Computed values

(110)-oriented silicon with hydrogen surface termination outside the reaction site, band of the Si-Cl stretch of Cl bonded to Si (mixed with the motion of the slab's own bonds; 2 modes per cell) at the reacting site after the step SiH2Cl2(g) → SiH2Cl* + Cl* (at two bonded surface atoms (bare Si and bare Si)), 1.3 nm² supercell
functional: DFT (PBEsol)
remark: the product may have lower forms
⟨d⟩ of the stretching bonds: 2.075 Å

HfSiO4 (hafnium(IV) silicate) (I41/amd), Sb_Hf, charge -1, atom: Sb with 8 O at 2.24 to 2.42 Å, part of the defect
functional: PBEsol ΔSCF on r²SCAN geometries
remark: such values missed their lab check, which had only other elements
Sb 3d core-level shift with respect to Sb_Hf in the +1 charge state: -2.60 eV

reaction [Ru(C2H3N3)(H2O)5]³⁺ + C2H3N3 ⇌ [Ru(C2H3N3)2(H2O)4]³⁺ + H2O in aqueous solution, ligand, in any protonation state: 1,2,4-triazole
functional: PBE0-D3(BJ)/SMD//B3LYP-D4 with 12 explicit outer waters
remark: the same calculation in ωB97M-V/SMD missed its lab check; the method's mean absolute error on like measurements is 2.2 log units
log10 K_assoc at T = 25 °C: 6.6

SiMe3(NMe2) adsorbed on TiN(111), with a full layer of NH in the places of the next N, molecular adsorption, coverage 1.08 nm⁻²
functional: RPA@PBEsol//r²SCAN+rVV10
remark: not checked against measurements; an idealized termination
E_slab+ads − E_slab − E_ads,free: -0.51 eV